monoclinic RaBa(O2)2 [C2/m], (100) slab by r2SCAN+rVV10 → E_vac − E_CBM (semilocal DFT) 1.76 eV, ionisation potential from a semi-local functional 4.56 eV
orthorhombic VSbO5 [P212121], (201) slab by r2SCAN+rVV10 → E_vac − E_CBM (semilocal DFT) 6.72 eV, ionisation potential from a semi-local functional 9.47 eV
Ba3Sr(O2)4 [P2/c], (100) surface by r2SCAN+rVV10 → E_vac − E_CBM (semilocal DFT) 1.83 eV, ionisation potential from a semi-local functional 4.54 eV
triclinic (NH4)2ThW6(S2)6(S6)S2Br8Cl6 [P-1], (001) slab by r2SCAN+rVV10 → E_vac − E_CBM (semilocal DFT) 2.59 eV, ionisation potential from a semi-local functional 4.92 eV
cubic ordered InAs0.25P0.75 [P-43m], (110) slab by r2SCAN+rVV10 → E_vac − E_CBM (semilocal DFT) 4.34 eV, ionisation potential from a semi-local functional 5.31 eV
tetragonal BaSrBe4N4 [P4/mbm], (001) slab by r2SCAN+rVV10 → E_vac − E_CBM (semilocal DFT) -0.60 eV, ionisation potential from a semi-local functional 1.23 eV
rhombohedral As2Te2Se [R-3m], (0001) slab by r2SCAN+rVV10 → E_vac − E_CBM (semilocal DFT) 4.26 eV, ionisation potential from a semi-local functional 4.77 eV
rhombohedral Ni2TiRe2TeO14 [R3], (0001) slab by r2SCAN+U+rVV10 → E_vac − E_CBM (semilocal DFT) 6.08 eV, ionisation potential from a semi-local functional 8.98 eV
tetragonal BiScO4 [I41md], (100) slab by r2SCAN+rVV10 → E_vac − E_CBM (semilocal DFT) 7.32 eV, ionisation potential from a semi-local functional 7.76 eV
Ba2Sr2ZrW3O6N6 [Amm2], (100) surface by r2SCAN+rVV10 (remark: from the mean of two faces 2.2 eV apart) → E_vac − E_CBM (semilocal DFT) 1.32 eV, ionisation potential from a semi-local functional 2.43 eV
zinc-blende boron phosphide [F-43m], (110) slab by r2SCAN+rVV10 → E_vac − E_CBM (semilocal DFT) 4.33 eV, ionisation potential from a semi-local functional 5.70 eV
monoclinic AgZnGaTe3 [Cm], (010) slab by r2SCAN+rVV10 → E_vac − E_CBM (semilocal DFT) 4.34 eV, ionisation potential from a semi-local functional 4.85 eV
monoclinic SbO(SO4)F [P21/c], (100) slab by r2SCAN+rVV10 → E_vac − E_CBM (semilocal DFT) 6.22 eV, ionisation potential from a semi-local functional 9.89 eV
monazite-type lanthanum arsenate, (011) slab by DFT-r2SCAN → E_vac − E_CBM (semilocal DFT) 2.43 eV, ionisation potential from a semi-local functional 7.63 eV
orthorhombic Lu2TiO5 [Cmcm], (110) slab by r2SCAN+rVV10 (remark: about 0.3 eV more on a face of like energy) → E_vac − E_CBM (semilocal DFT) 2.66 eV, ionisation potential from a semi-local functional 6.02 eV
trigonal Mg11CdZn12O24 [P-3m1], (10-12) slab by r2SCAN+rVV10 → E_vac − E_CBM (semilocal DFT) 2.28 eV, ionisation potential from a semi-local functional 4.88 eV
triclinic V2W8Mo2O35 [P-1], (010) slab by r2SCAN+rVV10 (remark: a learned potential puts a cut that couldn't be used 0.38 J/m² lower) → E_vac − E_CBM (semilocal DFT) 6.35 eV, ionisation potential from a semi-local functional 7.96 eV
cubic TlBH4 (thallium(I) borohydride) [F-43m], (210) slab by r2SCAN+rVV10 (remark: about 0.3 eV more on a face of like energy) → E_vac − E_CBM (semilocal DFT) 2.09 eV, ionisation potential from a semi-local functional 6.28 eV
fergusonite LaNbO4 [C2/c], (010) surface by DFT-r2SCAN → E_vac − E_CBM (semilocal DFT) 2.83 eV, ionisation potential from a semi-local functional 7.15 eV
Na2BaBi3TcO13 [R3], (0001) surface by r2SCAN+rVV10 → E_vac − E_CBM (semilocal DFT) 5.12 eV, ionisation potential from a semi-local functional 6.28 eV
tetragonal MgBeS2 [I-42d], (110) slab by r2SCAN+rVV10 → E_vac − E_CBM (semilocal DFT) 2.97 eV, ionisation potential from a semi-local functional 6.54 eV
monoclinic Ag2HgSnTeS3 [Cm], (110) slab by r2SCAN+rVV10 (remark: from the mean of two faces 0.5 eV apart; a learned potential puts a cut that couldn't be used 0.06 J/m² lower) → E_vac − E_CBM (semilocal DFT) 5.07 eV, ionisation potential from a semi-local functional 5.26 eV
CaNdNiTaO6 [P-1], (011) surface by r2SCAN+U (remark: about 1.7 eV more on a face of like energy; 4f levels left out) → E_vac − E_CBM (semilocal DFT) 1.10 eV, ionisation potential from a semi-local functional 5.12 eV
rhombohedral LaLuO3 (lanthanum lutetium oxide) [R3c], (10-10) slab by DFT-r2SCAN (remark: a learned potential puts a cut that couldn't be used 0.26 J/m² lower) → E_vac − E_CBM (semilocal DFT) 0.24 eV, ionisation potential from a semi-local functional 4.89 eV
monoclinic Cs3K3Ba4Ta2O12 [Cm], (010) slab by r2SCAN+rVV10 (remark: a learned potential puts a cut that couldn't be used 0.27 J/m² lower) → E_vac − E_CBM (semilocal DFT) -0.64 eV, ionisation potential from a semi-local functional 2.37 eV
trigonal MoSeS (molybdenum sulfide selenide) [P-3m1], (0001) slab by r2SCAN+rVV10 (remark: edges about 0.7 eV deeper on a face of like energy) → E_vac − E_CBM (semilocal DFT) 4.00 eV, ionisation potential from a semi-local functional 4.79 eV
rhombohedral InNbO3 [R-3], (0001) slab by r2SCAN+rVV10 → E_vac − E_CBM (semilocal DFT) 3.52 eV, ionisation potential from a semi-local functional 4.20 eV
orthorhombic BaB2Se6 [Cmce], (001) slab by r2SCAN+rVV10 → E_vac − E_CBM (semilocal DFT) 3.74 eV, ionisation potential from a semi-local functional 5.70 eV
monoclinic NiHfF7 [P2/c], (10-2) slab by r2SCAN+rVV10 → E_vac − E_CBM (semilocal DFT) 9.48 eV, ionisation potential from a semi-local functional 10.33 eV
orthorhombic Rb2LiAlAs2 [Cmce], (010) slab by r2SCAN+rVV10 → E_vac − E_CBM (semilocal DFT) -0.37 eV, ionisation potential from a semi-local functional 1.61 eV
paraelectric lithium niobate, (11-26) slab by r2SCAN+rVV10 (remark: a learned potential puts a cut that couldn't be used 0.10 J/m² lower; the crystal distorts in a learned potential) → E_vac − E_CBM (semilocal DFT) 4.47 eV, ionisation potential from a semi-local functional 7.47 eV [experiment: LiNbO3 (R3c): electron affinity = 1.5 eV]
monoclinic Nd2NI3 [C2/m], (20-1) slab by r2SCAN+rVV10 (remark: 4f levels left out) → E_vac − E_CBM (semilocal DFT) 4.52 eV, ionisation potential from a semi-local functional 6.04 eV